## low-density a-InGaZnO4 model with ρ = 4.75 g·cm⁻³, In atom (bonded to 4 O; 2.13 Å from the defect) at an O vacancy holding one H (charge +1; as H on metal; the missing O was bonded to 2 In and 1 Ga; nearest metals Ga at 1.7 Å, In at 2.1 Å, Zn at 3.3 Å, In at 3.4 Å and In at 3.6 Å)
r2SCAN results
remark: such values missed their lab check, which had only other elements; a learned potential made the glass; includes a lasting rearrangement of the glass; the sign means little, as η is near 1
quadrupole coupling C_Q of ¹¹⁵In: -381 MHz
field-gradient asymmetry η: 0.93